Calculated properties

crystal & case & functional & remark & result \\
\hline
amorphous Al2O3 with 7.2 OH per nm² & reaction O-H* + MoOCl4 → O-MoOCl3* + HCl at a full inhibitor layer of acetylacetone (enol) (bound by Hacac + OH* → C5H7O2* + H2O; 3.6 per nm²), 1.11 nm² cell, gas at 10 Pa & transition-state theory on rev-vdW-DF2//r2SCAN+rVV10 & not checked against measurements; a product has no bond to the surface, and might desorb; from a constrained structure, not a true saddle; one patch of a glass that a learned potential made; the adsorbed precursor is ionized, so this holds only at about one per cell; the slab has a lower form; with estimated vibrations & log10 of the site-normalized net reaction rate in s⁻¹ at 250 °C, with competing channels neglected -13.3; log10 of the site-normalized net reaction rate in s⁻¹ at 400 °C, with competing channels neglected -10.4; log10 of the site-normalized net reaction rate in s⁻¹ at 550 °C, with competing channels neglected -8.6 \\
bare W(110) & reaction [C5H4N]* + Ru(EtCp)2 → EtCp* + [C5H4N]Ru(EtCp)* (Ru(EtCp)2 = bis(ethylcyclopentadienyl)ruthenium) at a full inhibitor layer of pyridine (bound by pyridine → C5H4N* + ½ H2; 4.7 per nm²), less one molecule per cell,, 1.48 nm² cell, gas at 10 Pa & transition-state theory on optB88-vdW//r2SCAN+rVV10 & not checked against measurements; from a constrained structure, not a true saddle; the final products' energy is unknown; with estimated vibrations & log10 of the site-normalized net reaction rate in s⁻¹ at 150 °C, with competing channels neglected -32.2; log10 of the site-normalized net reaction rate in s⁻¹ at 250 °C, with competing channels neglected -26.4; log10 of the site-normalized net reaction rate in s⁻¹ at 350 °C, with competing channels neglected -22.4 \\
amorphous SiO2 with 4.1 OH per nm² & reaction O-[C5H13O2Si]* + HfCp(NMe2)3 → O-Hf(C5H5)(NMe2)2* + [C5H13O2Si]NMe2 (HfCp(NMe2)3 = (cyclopentadienyl)tris(dimethylamido)hafnium) at a full inhibitor layer of trimethoxy(propyl)silane (bound by Si(nPr)(OMe)3 + H* → SiC5H13O2* + CH4O; 2.8 per nm²), less one molecule per cell,, 1.45 nm² cell, gas at 10 Pa & transition-state theory on HSE06-D3(BJ)//r2SCAN+rVV10 & not checked against measurements; an unconfirmed saddle; one patch of a glass that a learned potential made; the separated products may be too high; the slab has a lower form; with estimated vibrations & log10 of the site-normalized net reaction rate in s⁻¹ at 150 °C, with competing channels neglected -28.7; log10 of the site-normalized net reaction rate in s⁻¹ at 250 °C, with competing channels neglected -24.2; log10 of the site-normalized net reaction rate in s⁻¹ at 350 °C, with competing channels neglected -21.1 \\
bare TiN(100) & reaction MoO2Cl2 → MoO2Cl* + Cl* at a full inhibitor layer of butylamine (bound by BuNH2 → C4H10N* + ½ H2; 5.6 per nm²), 1.78 nm² cell, gas at 10 Pa & transition-state theory on rev-vdW-DF2//r2SCAN+rVV10 & not checked against measurements; from a constrained structure, not a true saddle; the inhibitors move aside, over an unknown barrier; the rate leaves out the wait in a deeper state, so may be far too fast; the top may be a constrained point on the way into the layer; with estimated vibrations & log10 of the site-normalized net reaction rate in s⁻¹ at 250 °C, with competing channels neglected -3.4; log10 of the site-normalized net reaction rate in s⁻¹ at 400 °C, with competing channels neglected -2.7; log10 of the site-normalized net reaction rate in s⁻¹ at 550 °C, with competing channels neglected -2.3 \\
bare Mo(110) & reaction [C2H5O]* + Ru(EtCp)2 → EtCp* + [C2H5O]Ru(EtCp) (Ru(EtCp)2 = bis(ethylcyclopentadienyl)ruthenium) at a full inhibitor layer of ethanol (bound by EtOH → C2H5O* + ½ H2; 5.9 per nm²), 1.54 nm² cell, gas at 10 Pa & transition-state theory on rev-vdW-DF2//r2SCAN+rVV10 & not checked against measurements; a structure isn't fully relaxed; an inhibitor lifts off the surface, over an unknown barrier; from a constrained structure, not a true saddle; the final products' energy is unknown; with estimated vibrations & log10 of the site-normalized net reaction rate in s⁻¹ at 150 °C, with competing channels neglected -59.4; log10 of the site-normalized net reaction rate in s⁻¹ at 250 °C, with competing channels neglected -48.3; log10 of the site-normalized net reaction rate in s⁻¹ at 350 °C, with competing channels neglected -40.8 \\
amorphous Si₃N₄ with surface densities of 4.3 NH₂ and 4.3 NH per nm² & reaction Mo(CO)6 → MoC6O6(NH2)* (in which the surface's Si-N bond parts, with what it took from the surface in brackets) at a full inhibitor layer of methanesulfonic acid (bound by MeSO3H + NH2* → CH3SO3* + NH3; 3.4 per nm²), at a gas pressure of 10 Pa, in a 1.16 nm² simulation cell & transition-state theory on HSE06-D3(BJ)//r2SCAN+rVV10 & not checked against measurements; an unconfirmed saddle; its edge-sharing tetrahedra may be unusually reactive; one patch of a glass that a learned potential made; the product can fall back, so it assumes a further step that takes 1 s; the slab has a lower form; with estimated vibrations & log10 of the site-normalized net reaction rate in s⁻¹ at 150 °C, with competing channels neglected -20.5; log10 of the site-normalized net reaction rate in s⁻¹ at 250 °C, with competing channels neglected -16.8; log10 of the site-normalized net reaction rate in s⁻¹ at 350 °C, with competing channels neglected -15.6 \\
clean Cu(111) & reaction C5H7O2* + NH3 → Hacac + NH2* at a full inhibitor layer of acetylacetone (enol) (bound by Hacac → C5H7O2* + ½ H2; 2.7 per nm²), at a gas pressure of 10 Pa, in a 1.48 nm² simulation cell & transition-state theory on r2SCAN+rVV10 & this method missed its lab check on layers' densities and losses; includes a rearrangement of the surface; other bonds change too & log10 of the site-normalized net reaction rate in s⁻¹ at 150 °C, with competing channels neglected -3.7; log10 of the site-normalized net reaction rate in s⁻¹ at 250 °C, with competing channels neglected -2.2; log10 of the site-normalized net reaction rate in s⁻¹ at 350 °C, with competing channels neglected -1.5; log10 of the site-normalized net reaction rate in s⁻¹ at 450 °C, with competing channels neglected -1.1 \\
clean Ru(0001) & reaction RuO4 → RuO3* + O* at a full inhibitor layer of hexanethiol (bound by HexSH → C6H13S* + ½ H2; 5.7 per nm²), less one molecule per cell,, at a gas pressure of 10 Pa, in a 1.57 nm² simulation cell & transition-state theory on r2SCAN+rVV10 & not checked against measurements; an unconfirmed saddle; the product can fall back, so it assumes a further step that takes 1 s; with estimated vibrations & log10 of the site-normalized net reaction rate in s⁻¹ at 150 °C, with competing channels neglected 3.6; log10 of the site-normalized net reaction rate in s⁻¹ at 250 °C, with competing channels neglected 3.0; log10 of the site-normalized net reaction rate in s⁻¹ at 350 °C, with competing channels neglected 2.6 \\
a-TiO₂ (4.1 OH/nm²) & reaction MoCl5 → MoCl4* + Cl* at a full inhibitor layer of 3-hexyne (bound by hexyne + H* → C6H11*; 2.7 per nm²), at a gas pressure of 10 Pa, in a 1.46 nm² simulation cell & transition-state theory on r2SCAN+rVV10 & not checked against measurements; from a constrained structure, not a true saddle; one patch of a glass that a learned potential made; the product can fall back, so it assumes a further step that takes 1 s; with estimated vibrations & log10 of the site-normalized net reaction rate in s⁻¹ at 250 °C, with competing channels neglected -7.8; log10 of the site-normalized net reaction rate in s⁻¹ at 400 °C, with competing channels neglected -9.2; log10 of the site-normalized net reaction rate in s⁻¹ at 550 °C, with competing channels neglected -10.0 \\
hydroxylated monoclinic ZrO₂(1̄11) facet bearing 4.5 bridging OH groups per square nanometer & reaction [C4H10O3P]H* + HfCl4 → [C4H10O3P]HfCl3* + HCl at a full inhibitor layer of butylphosphonic acid (bound by BuPO3H2 + OH* → PC4H10O3* + H2O; 4.5 per nm²), at a gas pressure of 10 Pa, in a 1.33 nm² simulation cell & transition-state theory on HSE06-D3(BJ)//r2SCAN+rVV10 & not checked against measurements; a chelated product may be lower; an unconfirmed saddle; the reference layer relaxed to a lower form; with estimated vibrations & log10 of the site-normalized net reaction rate in s⁻¹ at 150 °C, with competing channels neglected -5.1; log10 of the site-normalized net reaction rate in s⁻¹ at 250 °C, with competing channels neglected -1.8; log10 of the site-normalized net reaction rate in s⁻¹ at 350 °C, with competing channels neglected -1.0 \\
amorphous HfO2 with 6.7 OH per nm², carrying the product of O-H* + MoO2Cl2 → O-MoO2Cl* + HCl & reaction MoO2Cl* + H2 → MoHO2* + HCl, 1.19 nm² cell, gas at 10 Pa & transition-state theory on rev-vdW-DF2//r2SCAN+rVV10 & not checked against measurements; no saddle was found; one patch of a glass that a learned potential made & log10 of the site-normalized net reaction rate in s⁻¹ at 150 °C, with competing channels neglected -12.3; log10 of the site-normalized net reaction rate in s⁻¹ at 250 °C, with competing channels neglected -9.3; log10 of the site-normalized net reaction rate in s⁻¹ at 350 °C, with competing channels neglected -7.2; log10 of the site-normalized net reaction rate in s⁻¹ at 450 °C, with competing channels neglected -5.7 \\
OH-covered Cu₂O(100) (5.6 bridging OH per nm²), a model for native Cu oxide & reaction [C4H9O3P]H* + MoCl5 → [C4H9O3P]MoCl4* + HCl at a full inhibitor layer of butylphosphonic acid (bound by BuPO3H2 + OH* → PC4H10O3* + H2O; 5.6 per nm²), at a gas pressure of 10 Pa, in a 1.43 nm² simulation cell & transition-state theory on r2SCAN+rVV10 & not checked against measurements; from a constrained structure, not a true saddle; the adsorbed precursor is ionized, so this holds only at about one per cell; the final products' energy is unknown; with estimated vibrations & log10 of the site-normalized net reaction rate in s⁻¹ at 250 °C, with competing channels neglected -36.7; log10 of the site-normalized net reaction rate in s⁻¹ at 400 °C, with competing channels neglected -28.4; log10 of the site-normalized net reaction rate in s⁻¹ at 550 °C, with competing channels neglected -23.2 \\
bare Pt(111) & reaction BuPO3H2 → O2P(OH)Bu* + H* (by O-H scission; BuPO3H2 = butylphosphonic acid), 1.07 nm² cell, gas at 10 Pa & transition-state theory on r2SCAN+rVV10 & this method missed its lab check on sticking probabilities; assumes that the H is carried off; its electronic state is in doubt & log10 of the site-normalized net reaction rate in s⁻¹ at 150 °C, with competing channels neglected 4.3; log10 of the site-normalized net reaction rate in s⁻¹ at 250 °C, with competing channels neglected 4.3; log10 of the site-normalized net reaction rate in s⁻¹ at 350 °C, with competing channels neglected 4.3; log10 of the site-normalized net reaction rate in s⁻¹ at 450 °C, with competing channels neglected 4.2 \\
clean Co(0001) & reaction [C2H3O2]* + MoCl5 → Cl* + [C2H3O2]MoCl4* at a full inhibitor layer of acetic acid (bound by AcOH → C2H3O2* + ½ H2; 6.8 per nm²), less one molecule per cell,, at a gas pressure of 10 Pa, in a 1.47 nm² simulation cell & transition-state theory on rev-vdW-DF2//r2SCAN+rVV10 & not checked against measurements; from a constrained structure, not a true saddle; the adsorbed precursor is ionized, so this holds only at about one per cell; the product can fall back, so it assumes a further step that takes 1 s; the rate leaves out the wait in a deeper state, so may be far too fast; the top may be a constrained point on the way into the layer; with estimated vibrations & log10 of the site-normalized net reaction rate in s⁻¹ at 250 °C, with competing channels neglected 3.9; log10 of the site-normalized net reaction rate in s⁻¹ at 400 °C, with competing channels neglected 0.5; log10 of the site-normalized net reaction rate in s⁻¹ at 550 °C, with competing channels neglected -2.1 \\
Ge(100)-(2×1), with one H on each dimer atom & reaction Ge-H* + SiH3Cl → Ge-SiH3* + HCl, 1.28 nm² cell, gas at 10 Pa & transition-state theory on HSE06-D3(BJ)//r2SCAN+rVV10 & r2SCAN+rVV10 missed its lab check on sticking probabilities; with estimated vibrations & log10 of the site-normalized net reaction rate in s⁻¹ at 150 °C, with competing channels neglected -14.3; log10 of the site-normalized net reaction rate in s⁻¹ at 250 °C, with competing channels neglected -11.2; log10 of the site-normalized net reaction rate in s⁻¹ at 350 °C, with competing channels neglected -9.1; log10 of the site-normalized net reaction rate in s⁻¹ at 450 °C, with competing channels neglected -7.5 \\
OH- and H-passivated Si(100)-(2×1) with one of each on every dimer and the OH groups lined up on a single side of the row & reaction O-[C3H9Si]* + Ru(EtCp)2 → O-Ru(EtCp)* + [C3H9Si]EtCp (Ru(EtCp)2 = bis(ethylcyclopentadienyl)ruthenium) at a full inhibitor layer of (dimethylamino)trimethylsilane (bound by SiMe3(NMe2) + H* → SiC3H9* + C2H7N; 3.4 per nm²), less one molecule per cell,, at a gas pressure of 10 Pa, in a 1.18 nm² simulation cell & transition-state theory on rev-vdW-DF2//r2SCAN+rVV10 & not checked against measurements; from a constrained structure, not a true saddle; the final products' energy is unknown; with estimated vibrations & log10 of the site-normalized net reaction rate in s⁻¹ at 150 °C, with competing channels neglected -51.7; log10 of the site-normalized net reaction rate in s⁻¹ at 250 °C, with competing channels neglected -42.4; log10 of the site-normalized net reaction rate in s⁻¹ at 350 °C, with competing channels neglected -36.1 \\